Calculated properties

PBE with spin-orbit coupling, by independent particles and with the shift to HSE06's gap, at 589 nm predicts that Cs2UO4 in I4/mmm (gap: HSE06, wavelength: 589, thickness: 500) has a SOC-included sub-direct-gap refractive index at 589 nm of 1.99 and a birefringence at 589 nm (if below the direct band gap, with SOC) of 0.008.